Computed values

Crystal & Case & Method & Remark & Angle of departure from the surface normal as the recoiling Si(OH) comes clear [°] & Lateral center-of-mass kinetic energy of Si(OH) upon detachment from the surface [eV] & Rovibrational kinetic energy of Si(OH) as it clears the surface [eV] & Kinetic energy in the slab upon escape of the Si(OH) species [eV] & Displacement of the most displaced slab atom as the departing Si(OH) clears the surface [Å] \\
\hline
a-SiO2 with OH (reconstructed) & recoil ejection of Si from the surface, kick along the outward normal to the Si atom and not to its ligands, which has 4 Si-O bonds to the surface or its ligands and lies 2.57 Å below the highest atom, 1.45 nm² cell at 0 K, one trajectory after a recoil of 29.8 eV & r²SCAN molecular dynamics & a learned potential made the glass & 16 & 0.30 & 1.14 & 2.85 & 1.96 \\